ordered InP0.5As0.5 (Pca2_1), V_In (q = 0) defect (next to 3 As and 1 P), 32-atom cell; r²SCAN; theoretical E_gap (HOMO-LUMO) 0.000 eV